[HSE06 on r2SCAN geometries] amorphous InGaZnO4, O atom (bonded to 2 In and 1 Ga; to 2 In and 2 Ga without the defect; 3.72 Å from the defect) at interstitial H (charge +1; as a hydroxyl; nearest metals Ga at 2.3 Å, In at 2.6 Å, Ga at 2.6 Å, Zn at 2.7 Å and Ga at 2.9 Å) (remark: such values missed their lab check; a learned potential made the glass): electric quadrupole coupling constant C_Q of the O-17 nucleus = 3.65 MHz
[r²SCAN] amorphous In-Ga-Zn oxide (In:Ga:Zn = 2:1:1), O atom (bonded to 3 In and 1 Zn; 3.37 Å from the defect) at an O vacancy (charge +2; the missing O was bonded to 1 In and 2 Ga; nearest metals Ga at 2.3 Å, In at 2.5 Å, Ga at 2.6 Å, In at 3.1 Å and In at 3.6 Å) (remark: such values missed their lab check; a learned potential made the glass): electric quadrupole coupling constant C_Q of the O-17 nucleus = -3.53 MHz, EFG asymmetry parameter η = 0.61